According to HSE, C on O's site with added H near the interface of amorphous SiO2 on β-Ga2O3(-201) (distance into β-Ga$_{2}$O$_{3}$ from interface 1: 3.2 Å) (remark: one site in one model; one charge is only metastable; the passivant doesn't stay bonded at the defect; includes a wider rearrangement of the stack; an unsure charge correction; its depth differs with its charge; this method missed its lab check) has an ε(+5/+4) − E$_{VBM}$(β-Ga$_{2}$O$_{3}$) of 4.62 eV.

According to HISS, an O vacancy with added NH near the interface of amorphous Al$_{2}$O$_{3}$ on β-Ga$_{2}$O$_{3}$($\bar{2}$01) (within non-crystalline Al$_{2}$O$_{3}$, 1.1 Å from interface no. 1) (remark: one site in one model; a metastable level in HSE06; the glass itself may hold the carrier; the passivant doesn't stay bonded at the defect; includes a wider rearrangement of the stack; the same calculation in HSE06 missed its lab check) has an ε(+4/+3) − E$_{VBM}$(β-Ga$_{2}$O$_{3}$) of 0.74 eV.